Computed values

Mo₉Zn₇Al₂₀ in C2/m, (023) surface | learned potential, on a structure that it relaxed and DFT didn't | MLIP adsorption energy of H (MLIP-relaxed structure, no DFT relaxation) -0.58 eV | MLIP adsorption energy of N (MLIP-relaxed structure, no DFT relaxation) -1.09 eV | ΔE_H* − ΔE_N* (ML potential, geometry relaxed by the same potential and not by DFT) 0.51 eV
Cu2NiAl in F-43m, (110) surface, slab: large | learned potential, on a structure that it relaxed and DFT didn't | MLIP adsorption energy of H (MLIP-relaxed structure, no DFT relaxation) -0.45 eV | E_ads of CH₃ (MLIP energy and geometry, no DFT relaxation) 0.75 eV | MLIP adsorption energy of H relative to that of CH₃ (MLIP-relaxed structure, no DFT relaxation) -1.20 eV
CoRuGa₂ in Fm3̄m, (110) surface | learned potential, on a structure that it relaxed and DFT didn't | MLIP adsorption energy of H (MLIP-relaxed structure, no DFT relaxation) -0.37 eV
Ir₂TaGa in I4/mmm, (112) surface | learned potential, on a structure that it relaxed and DFT didn't | MLIP adsorption energy of H (MLIP-relaxed structure, no DFT relaxation) -0.45 eV
ScAu₂Ga in P4/mmm, (110) surface, slab: large | learned potential, on a structure that it relaxed and DFT didn't | MLIP adsorption energy of H (MLIP-relaxed structure, no DFT relaxation) 0.15 eV | MLIP adsorption energy of S (MLIP-relaxed structure, no DFT relaxation) -1.67 eV | ΔE_H* − ΔE_S* (ML potential, geometry relaxed by the same potential and not by DFT) 1.82 eV
Zn35PtTe36 in Pmm2, (100) surface | learned potential, on a structure that it relaxed and DFT didn't | MLIP adsorption energy of H (MLIP-relaxed structure, no DFT relaxation) 0.01 eV
NiZrTe₂ in P3̄m1, (0001) surface, slab: large | learned potential, on a structure that it relaxed and DFT didn't | MLIP adsorption energy of H (MLIP-relaxed structure, no DFT relaxation) 0.41 eV | E_ads of OH (MLIP energy and geometry, no DFT relaxation) -0.06 eV | MLIP adsorption energy of H relative to that of OH (MLIP-relaxed structure, no DFT relaxation) 0.47 eV
Pd₂Zn₁₁ in I4̄3m, (110) surface, slab: large | learned potential, on a structure that it relaxed and DFT didn't | MLIP adsorption energy of H (MLIP-relaxed structure, no DFT relaxation) 0.13 eV | E_ads of CO (MLIP energy and geometry, no DFT relaxation) -0.56 eV | MLIP adsorption energy of H relative to that of CO (MLIP-relaxed structure, no DFT relaxation) 0.69 eV
MnFe₇Co₃Al in Pmm2, (001) surface, slab: large | learned potential, on a structure that it relaxed and DFT didn't | MLIP adsorption energy of H (MLIP-relaxed structure, no DFT relaxation) -0.04 eV | MLIP adsorption energy of N (MLIP-relaxed structure, no DFT relaxation) -1.07 eV | ΔE_H* − ΔE_N* (ML potential, geometry relaxed by the same potential and not by DFT) 1.02 eV
CrRh2Te4 in C2/m, (20-1) surface, slab: large | learned potential, on a structure that it relaxed and DFT didn't | MLIP adsorption energy of H (MLIP-relaxed structure, no DFT relaxation) -0.05 eV | MLIP adsorption energy of O (MLIP-relaxed structure, no DFT relaxation) 1.49 eV | ΔE_H* − ΔE_O* (ML potential, geometry relaxed by the same potential and not by DFT) -1.54 eV
MoFe₁₇NiAs₁₀ in P2, (010) surface, slab: large | learned potential, on a structure that it relaxed and DFT didn't | MLIP adsorption energy of H (MLIP-relaxed structure, no DFT relaxation) -0.35 eV | MLIP adsorption energy of S (MLIP-relaxed structure, no DFT relaxation) -0.86 eV | ΔE_H* − ΔE_S* (ML potential, geometry relaxed by the same potential and not by DFT) 0.51 eV
CoRuAlSi in F-43m, (110) surface | learned potential, on a structure that it relaxed and DFT didn't | MLIP adsorption energy of H (MLIP-relaxed structure, no DFT relaxation) -0.48 eV
Sr₄La₁₂Ni₁₆Sn₂₉Sb₃ in Cmm2, (001) surface, slab: large | learned potential, on a structure that it relaxed and DFT didn't | MLIP adsorption energy of H (MLIP-relaxed structure, no DFT relaxation) -0.07 eV | E_ads of CO (MLIP energy and geometry, no DFT relaxation) -0.33 eV | MLIP adsorption energy of H relative to that of CO (MLIP-relaxed structure, no DFT relaxation) 0.27 eV